| Formula | Symmetry | Case | Method | Result |
|---|---|---|---|---|
| Al5As4GaSb2 | Pmm2, orthorhombic | - | DFT-PBE | volume 25.6 Å³ per atom |
| BiSbSe3 | - | neutral Se vacancy (next to 3 Bi and 3 Sb) in a sheet, 35-atom cell | DFT (LDA) | ionization energy 5.23 eV |